First-principles data

monoclinic Ag2CdSiS3Te (010) surface (Cm), 3.9 Å film by r2SCAN => E_vac − E_CBM 3.59 eV
CdHg3Zn4Te8 (Pmm2), neutral Te vacancy (next to 1 Cd, 2 Hg and 1 Zn), 32-atom cell, from the pure elements by LDA (remark: doubtful: it includes the strain energy of another functional's geometry) => E_f 2.54 eV
hexagonal Mg2PtSn (0001) surface (P6_3/mmc), 12.6 Å film by r2SCAN (remark: doubtful) => work function 2.61 eV
Ru2O5 (C2/m), (001) surface, 9.7 Å film by PBEsol => work function 6.37 eV